Simulation summary

At the r²SCAN ΔSCF on r²SCAN+rVV10 geometries level, a surface O atom (bonded to H and Al, and to Zn of the adsorbate; 0.5 Å below the adsorbate-free surface's top heavy atom) beside the adsorbed product of the step O-H* + ZnEt2 → O-ZnEt* + C2H6 on amorphous Al2O3 with a surface OH density of 7.2 nm⁻² (surface concentration Γ = 0.90 nm⁻²) (remark: its lab check passed, but had no case like this; one small patch, and a learned potential made the glass; the surface is metastable, as it has a lower form; the product may have lower forms) shows a core-level O 1s binding energy (from the vacuum level of the adsorbate-free surface, calibrated to one measured line) of 537.65 eV, a core-level O 1s binding-energy shift (relative to the substrate's own line) of 1.62 eV, an initial-state part of the O 1s shift (relative to the substrate's own line) of 0.96 eV and a final-state (screening) part of the O 1s shift (relative to the substrate's own line) of 0.66 eV.
According to PBEsol ΔSCF on r²SCAN+rVV10 geometries, a surface O atom (bonded to H and 2 Hf, and to Zn of the adsorbate; 0.2 Å above the adsorbate-free surface's top heavy atom) beside the adsorbed product of the step O-H* + ZnEt2 → O-ZnEt* + C2H6 on hydroxylated m-HfO2(001) at a bridging OH coverage of 7.6 nm⁻² (surface concentration Γ = 0.95 nm⁻²) (remark: its lab check passed, but had no case like this; the product may have lower forms) has a core-level O 1s binding energy (from the vacuum level of the adsorbate-free surface, calibrated to one measured line) of 536.97 eV and a core-level O 1s binding-energy shift (relative to the substrate's own line) of 1.56 eV.
According to HSE06 ΔSCF on r²SCAN+rVV10 geometries, a surface O atom (bonded to H and Si, and to Zn of the adsorbate; donating an H bond to O; level with the adsorbate-free surface's top heavy atom) beside the adsorbed product of the step O-ZnMe* + O3 → O-Zn(OOOMe)* (earlier: ZnMe2 binds at O-H and loses Me as CH4) on OH-terminated α-cristobalite SiO2(101) bearing 4.9 single Si–OH groups per square nanometer (surface concentration Γ = 0.61 nm⁻²) (remark: its lab check passed, but had no case like this; the product may have lower forms) has a core-level O 1s binding energy (from the vacuum level of the adsorbate-free surface, calibrated to one measured line) of 539.42 eV and a core-level O 1s binding-energy shift (relative to the substrate's own line) of 1.47 eV.